DFT results

formula, symmetry, system, method, remark, result
Na2LiAu3C6, R32, -, r2SCAN, -, onset of strong absorption (10 per μm) 2.566 eV; refractive index at 589 nm 2.525; refractive index at 193 nm 1.251; extinction coefficient at 193 nm 0.693
tetragonal LuCu2O4, #88, -1% uniaxial strain parallel to [001], PBEsol, -, "density of states within about 0.4 eV of the Fermi level 0.399 states/eV per atom; spin polarisation near the Fermi level 27.37 %; largest spin moment on one atom 0.230 μB; energy relative to the unstrained cell 1.067 meV/atom; uniaxial stress, positive in tension -3.182 GPa"
Co2Cu7, P-31m, -, mBEEF, doubtful: it includes the strain energy of another functional's geometry, formation energy 0.06 eV per atom
tetragonal La2CoGa10, #139, -, PBEsol, -, volume 18.4 Å³ per atom
tetragonal ordered PbS0.4Se0.2Te0.4, #107, +1.6% (110) biaxial strain, r2SCAN, -, mean electron effective mass 1.33 electron masses
triclinic CaZrSiGeO7, #1, "(001)-plane biaxial strain: -2.4%, cell clamped out of plane", HSEsol, -, computed band gap 6.50 eV
orthorhombic Ti2Au3, #63, in the Ti2Pd3 lattice, PBEsol, -, net magnetic moment 0.26 μB per atom
tetragonal VAg6In, #123, -, optB88-vdW, not the ground state, density of states within about 0.2 eV of the Fermi level 0.517 states/eV per atom; spin polarisation near the Fermi level 22.72 %; largest spin moment on one atom 2.574 μB
BaSrHfS4, Cmmm, -, vdW-DF3-opt2, doubtful, mean electron effective mass 0.25 electron masses
tetragonal Na2MgGeS4, #121, -, TASK, -, hole mass (harmonic mean over directions) 1.048 m_e
VSn2S4Se2, P-3m1, -, HSE06+D3(BJ), -, largest spin moment on one atom 1.213 μB
monoclinic FeGaO4, #14, -, rMS-RPBEl, not the ground state, computed band gap 0.00 eV
orthorhombic ordered Cd0.75Hg0.25S, #38, "(010)-plane biaxial strain: +1.5%, cell clamped out of plane", HSE06, -, computed band gap 1.67 eV
cubic MoTlBr6, #225, -, WC, -, net magnetic moment 0.12 μB per atom
Pt2RhAl3, P4/mmm, -, r²SCAN+rVV10, -, computed band gap 0.00 eV
COSe, R3m, -, GLLB-SC, -, hole mass (harmonic mean over directions) 2.941 m_e